Calculated properties

## orthorhombic PbSiCSn in Pmm2, -1% [010] uniaxial strain
rev-vdW-DF2 results
computed energy band gap: 0.00 eV